Computed values

gas-phase formation of GeCl₂(CH₃)₂ and Al(CH₃)₂Cl from GeCl₃CH₃ and Al(CH₃)₃ via ligand exchange
functional: PW6B95-D3(BJ)//ωB97X-D3(BJ)
remark: not checked against measurements
activation enthalpy at 298 K (from separated reactants, singlet path): 44.6 kJ/mol

SiO2 on 4H-SiC(11-20), C atom (bonded to 1 H at 1.09 Å and 3 Si at 1.86 to 1.87 Å; bonded to the added H; 0.7 Å into the 4H-SiC from the interface) at a Si vacancy with added 2 H (charge 0; 2.1 Å into the 4H-SiC from the interface) in a stack
functional: r2SCAN ΔSCF on HSE06 geometries
remark: atoms' shifts narrowly missed their lab check; one small model of the interface
core-level C 1s binding-energy shift (relative to the mean line inside the 4H-SiC without the defect): 0.23 eV

cubic IrAl (Pm3̄m), rhenium diffusing by the vacancy mechanism, on Al's site, paired with a vacancy of Al
functional: optB86b-vdW on r2SCAN geometries
remark: not checked against measurements; an upper bound; activation energies built on it missed their lab check
migration barrier (in all three dimensions): 2.42 eV
top of the highest hop in which the guest moves (above the lowest guest-vacancy pair): 1.77 eV

wurtzite InN (P63mc), interstitial Fe, charge +2, 4 unpaired electrons, no free-carrier scattering, 1e20 defects/cm³, averaged over directions
functional: PBEsol (partly with r2SCAN force constants) + T-matrix and Boltzmann transport
remark: the same calculation in r2SCAN missed its lab check on dopants that give free carriers; the defect's scattering is probably a little low; leaves out scattering by the defect's spin or reorientation; the host's gap nearly or wholly closes in this functional
lattice thermal conductivity at 300 K (free paths limited by boundaries to 20 nm): 8.27 W/(m K)
lattice thermal conductivity at 300 K (free paths limited by boundaries to 100 nm): 16.3 W/(m K)
lattice thermal conductivity at 300 K (free paths limited by boundaries to 1000 nm): 30.4 W/(m K)